| compound | system | method | remark | result |
|---|---|---|---|---|
| Zn on Hf's site near the interface of amorphous HfO2 on amorphous InGa3Zn2O8 | 0.9 Å into the amorphous HfO2 from interface 2, at a site bonded to 6 O | HSE06 | one site in one model | net spin moment, q = +2 0.00 Bohr magnetons; closest-neighbor bond length of the Zn atom, to O, charge state +2 1.862 Å; IAO charge of the Zn atom, charge state +2 1.52 e |
| Ga vacancy near the Al₂SiO₅/GaN(0001) interface | 0.8 Å into the GaN from interface 1, the Ga face, (0001), of GaN against Al2SiO5, at a site bonded to 3 N + 1 O | HSE06 | one site in one model | net spin moment, q = +1 0.00 Bohr magnetons; shortest N-N distance across the vacancy in charge state +1 1.23 Å |
| O vacancy with extra F near the In-terminated InP(001)/Al₂O₃ interface | 0.1 Å into the amorphous Al2O3 from interface 1, the upper cation-terminated (001) face of InP against Al2O3 | HSE06 | one site in one model | net spin moment, q = +1 0.00 Bohr magnetons; closest-neighbor bond length of the F atom, to Al, charge state +1 1.761 Å; IAO charge of the F atom, charge state +1 -0.53 e |
| vacant Si site near the boundary between Al₂O₃ and a Si(001) substrate | 4.6 Å into the Si from interface 1, the upper (001) face of Si against Al2O3, at a site bonded to 4 Si | HSE06 | one site in one model | net spin moment, q = -1 1 Bohr magnetons; shortest Si-Si distance across the vacancy in charge state -1 3.02 Å; largest atomic Hirshfeld spin population, on Si, charge state -1 0.21 Bohr magnetons |
| H interstitial at Si₃N₄/polar GaN interfaces | 2.7 Å into the amorphous Si3N4 from interface 1, the Ga face, (0001), of GaN against Si3N4, bonded to 1 N at charge +2, bonded to 1 Si at charge -1 | HSE06 | one site in one model; its depth differs with its charge | net spin moment, q = -1 0.00 Bohr magnetons; closest-neighbor bond length of the H atom, to Si, charge state -1 1.424 Å; IAO charge of the H atom, charge state -1 -0.08 e |
| Au on Si's site near the interface of pseudomorphic Si0.75Ge0.25 on Si(001) | 2.1 Å into the Si0.75Ge0.25 from interface 1, at a site bonded to 4 Si | HSE06 | one site in one model | net spin moment, q = +1 0.00 Bohr magnetons; closest-neighbor bond length of the Au atom, to Si, charge state +1 2.429 Å; IAO charge of the Au atom, charge state +1 0.61 e |
| interstitial Ca in a-Si:H with 10 at.% H | charge 0, mean over cells' lowest sites | r2SCAN | a learned potential made the glass | total magnetization 0.0 Bohr magnetons |
| O vacancy with 2 N in place of 2 O beside it near the interface of amorphous Al2O3 on β-Ga2O3(-201) | 1.1 Å into the amorphous Al2O3 from interface 1 | HSE06 | one site in one model | net spin moment, q = -2 0.00 Bohr magnetons |
| one C atom on free-standing graphene with a divacancy rebuilt as three pentagons and three heptagons | where it lands | HSE06-D3(BJ) on r2SCAN+rVV10 geometries | bonds of the sheet break open; the spin state depends on the k-mesh | total spin moment Ms 1 Bohr magnetons |
| extra oxygen atom in an interstitial position near the Al₂O₃/SiC(0001) boundary (4H polytype) | 5.0 Å into the 4H-SiC from interface 2, the C face, (000-1), of 4H-SiC against Al2O3, bonded to 1 C + 2 Si at charge +2, bonded to 3 Si at charge -2 | HSE06 | one site in one model | net spin moment, q = -2 0.00 Bohr magnetons; closest-neighbor bond length of the O atom, to Si, charge state -2 1.707 Å; IAO charge of the O atom, charge state -2 -0.96 e |
| a P vacancy near the interface of pseudomorphic In0.5Ga0.5As on InP(001) | 8.2 Å into the InP from interface 1, at a site bonded to 4 In | HSE06 | one site in one model | net spin moment, q = -1 0.00 Bohr magnetons; shortest In-In distance across the vacancy in charge state -1 3.08 Å |
| an O vacancy with added N near the interface of amorphous HfO2 on amorphous In2O3 | 2.0 Å into the amorphous HfO2 from interface 1 | HSE06 | one site in one model | net spin moment, q = +1 0.00 Bohr magnetons; closest-neighbor bond length of the N atom, to O, charge state +1 1.461 Å; IAO charge of the N atom, charge state +1 -0.56 e |
| V_O–F pair near the orthorhombic Hf₀.₅Zr₀.₅O₂(100)/amorphous SiO₂ heterointerface | 1.9 Å into the amorphous SiO2 from interface 1 | HSE06 | one site in one model | net spin moment, q = -1 0.00 Bohr magnetons; closest-neighbor bond length of the F atom, to Si, charge state -1 1.796 Å; IAO charge of the F atom, charge state -1 -0.54 e |
| extra oxygen atom in an interstitial position near the SiO₂/SiC(112̄0) boundary (4H polytype) | 1.4 Å into the 4H-SiC from interface 1, bonded to 2 Si at charge +2, bonded to 3 Si at charge -2 | HSE06 | one site in one model; its rebonding leaves an atom further out short of a bond; the defect moves or rebonds away from this site | net spin moment, q = +1 1 Bohr magnetons; closest-neighbor bond length of the O atom, to Si, charge state +1 1.603 Å; IAO charge of the O atom, charge state +1 -0.92 e; largest atomic Hirshfeld spin population, on C, charge state +1 0.54 Bohr magnetons |
| vacancy on the Si site near the interface of SiO₂ and relaxed Si₀.₂₅Ge₀.₇₅ (001) | 2.4 Å into the Si0.25Ge0.75 from interface 1, at a site bonded to 2 Ge + 2 Si | HSE06 | one site in one model | net spin moment, q = -1 1 Bohr magnetons; shortest Si-Si distance across the vacancy in charge state -1 2.35 Å; largest atomic Hirshfeld spin population, on Ge, charge state -1 0.44 Bohr magnetons |
| a Si dangling bond (backed by two Si and one O) with added O near the interface of SiO2 on Si0.75Ge0.25(001) strained to Si | 0.8 Å into the Si0.75Ge0.25 from interface 2 | HSE06 | one site in one model; the passivant also bonds to other atoms | net spin moment, q = 0 1 Bohr magnetons; closest-neighbor bond length of the O atom, to Si, charge state 0 1.671 Å; IAO charge of the O atom, charge state 0 -0.89 e; largest atomic Hirshfeld spin population, on Si, charge state 0 0.36 Bohr magnetons |